Calculated properties

compound; space group; system; method; computed lowest direct bandgap [eV]
Sc₃In₂N₅; R3̄m; uniaxial strain ∥ [0001]: +2%; GGA-PBE; 1.156